Simulation summary

With r²SCAN+rVV10, we obtain for MoO2Cl2 adsorbed on a full inhibitor layer of acetic acid (bound by AcOH → C2H3O* + O* + ½ H2; 3.9 per nm²), less one molecule per cell, on bare Mo(110) (1.54 nm² cell) (remark: not checked against measurements) a molecular adsorption energy (negative if bound) of -2.67 eV. With scalar-relativistic r²SCAN, we obtain for a single gas-phase pair of neutral Si and Sc atoms (lowest-energy electronic state found) a HOMO energy at 1 Å of -2.87 eV, a HOMO energy at 1.1 Å of -2.24 eV, a HOMO energy at 1.2 Å of -3.21 eV, a HOMO energy at 1.3 Å of -3.33 eV, a HOMO energy at 1.4 Å of -3.44 eV and a HOMO energy at 1.5 Å of -3.57 eV. Calculations on an O atom (bonded to 2 In, 1 Ga and 1 Zn at 1.88 to 2.35 Å) in amorphous In-Ga-Zn oxide (In:Ga:Zn = 4:1:1) (defect-free, quenched sample 3) with r²SCAN with semicore states (remark: such values missed their lab check; a learned potential made the glass) yield a ¹⁷O NMR quadrupolar coupling parameter C_Q of 4.69 MHz. Calculations on the Langmuir–Hinshelwood step O* + NH3* → NH2* + OH* over silicon-terminated C49-TiSi2(021) (a < c < b cell) with rev-vdW-DF2 (remark: this method missed its lab check) yield an activation barrier with respect to the separately adsorbed reactants of 0.29 eV. With r²SCAN+rVV10//rev-vdW-DF2, we obtain for Sc2Al (P63/mmc) (remark: only collinear orders in a small cell were searched) a total magnetic moment per formula unit of 0.79 μ_B and a largest site-resolved magnetic moment of 0.43 μ_B. With ωB97M-V//ωB97X-D3(BJ), we obtain for the addition reaction WOF4 + H2 → WH(OH)F4 in the gas phase (remark: not checked against measurements) an enthalpy of activation at 298 K (singlet pathway, from separated reactants) of 194.4 kJ/mol. With ωB97M-V/SMD//B3LYP-D4, we obtain for the aqueous cleavage of the Si-N bond of Si(OH)3-NHSiH3 (a cluster model of silicon nitride) by HF with HCl (3 further explicit waters, etchant at 1 mol/L, its parts already together, associative path) (remark: this method missed its lab check) an electronic energy change on forming the reactant complex from the isolated reactants of -61.6 kJ/mol, an Eel(TS1) − Eel(separated reactants) for Si–F bond formation with H transfer of -53.3 kJ/mol, an electronic energy change on forming the intermediate adduct from the isolated reactants of -116.0 kJ/mol, a ΔE(TS2, Si–N cleavage) relative to separated reactants of -89.8 kJ/mol and a relative electronic energy of the product complex (separated reactants set to zero) of -150.2 kJ/mol. With B2GP-PLYP-D3(BJ)//ωB97X-D3(BJ), we obtain for the gas-phase dissociative ionization e⁻ + Ge(OMe)4 → Ge(OMe)3 + OCH3⁺ (rearranged) + 2 e⁻ (remark: not checked against measurements) a thermodynamic threshold energy at 0 K of 11.09 eV. With r2SCAN, we obtain for an H atom (of a hydroxyl; nearest O at 0.966 and 2.61 Å; its O has Ga at 1.97 Å (which has 4 O), In at 2.24 Å (5 O), Zn at 2.31 Å (5 O)) at interstitial H (charge +1; as a hydroxyl; nearest metals Ga at 2.4 Å, In at 2.6 Å, Zn at 2.8 Å, Ga at 3.2 Å and Zn at 3.3 Å) in a-InGaZnO4 (low density, 4.75 g/cc) (remark: such values missed their lab check, which had only other elements; a learned potential made the glass) a ²H C_Q of 0.306 MHz and a η (EFG) of 0.06. With B3LYP-D4/C-PCM, we obtain for the third intermediate in the aqueous cleavage of the Si-N bond of SiF3-NHSi(OH)3 (a cluster model of silicon nitride) by HF (3 further explicit waters, etchant at 1 mol/L, associative path; at this point: adduct) a r(Si–N_leaving) of 1.984 Å, a length of the new Si-O bond of 1.866 Å and a bond angle between the newly attached and departing groups of 88 °. With r²SCAN-D4//PBE0-D3(BJ), we obtain for the gas-phase reaction VCl4 + HF → VFCl3 + HCl (remark: not checked against measurements) a ΔrH(298 K) of -13.6 kJ/mol. With LAK on r²SCAN geometries, we obtain for a Zn atom (bonded to 4 O; 2.82 Å from the defect) at interstitial H (charge +1; as a hydroxyl; nearest metals Zn at 2.5 Å, In at 2.7 Å, Zn at 2.7 Å, In at 2.8 Å and Zn at 2.8 Å) in amorphous oxide with a metal composition of In:Ga:Zn = 3:1:1 (remark: such values missed their lab check; a learned potential made the glass; the sign means little, as η is near 1) a nuclear quadrupole coupling constant C_Q of ⁶⁷Zn of -27.3 MHz. Calculations on the reaction [C5H13O2Si]* + Mo(cht)(CO)3 → [C5H13O2Si]Mo(cht)(CO)2* + CO (Mo(cht)(CO)3 = tricarbonyl(cycloheptatriene)molybdenum) at a full inhibitor layer of trimethoxy(propyl)silane (bound by Si(nPr)(OMe)3 + H* → SiC5H13O2* + CH4O; 2.8 per nm²) on amorphous SiO2 surface with an OH density of 4.1 nm⁻² (1.45 nm² surface unit cell) with rev-vdW-DF2//r²SCAN+rVV10 (remark: not checked against measurements; an unconfirmed saddle; one patch of a glass that a learned potential made; the slab has a lower form) yield an ETS − E(separated reactants) of 1.42 eV and a reaction barrier from the adsorbed state of 1.97 eV. Calculations on the gas-phase dissociative electron attachment e⁻ + Bi(NMe2)3 → Bi(NMe2)2⁻ + NMe2 with r²SCAN-D4//ωB97X-D3(BJ) (remark: not checked against measurements) yield a thermodynamic threshold energy at 0 K of 0.53 eV. Calculations on palladium tin silicide (Pd5SnSi) (P4/mmm) (crystal structure from r2SCAN) with PBEsol + Boltzmann transport with a constant mean free path (remark: the same calculation in r2SCAN missed its lab check) yield an apparent carrier concentration from the magnitude of the mean Hall coefficient at 295 K of 1.52 ×10²² cm⁻³ and a carrier Hall mobility normalised to a mean free path of 1 nm at 295 K of 1.31 cm²/(V s). Calculations on the gas-phase dissociative ionization e⁻ + CH2ClI → CHClI⁺ + H + 2 e⁻ with B2GP-PLYP-D3(BJ)//ωB97X-D3(BJ) (remark: this method's mean absolute error is over its lab check's limit) yield a thermodynamic threshold energy at 0 K of 11.93 eV.